Computed values

Crystal	Symmetry	Case	Functional	N(E) within ~0.4 eV of E_F [states/eV per atom]
Ti3MoWAl	I4/mmm	-	vdW-DF-C09	1.015
Ni2V	Cmcm	fixed NbNi2 cell	DFT (LDA)	0.982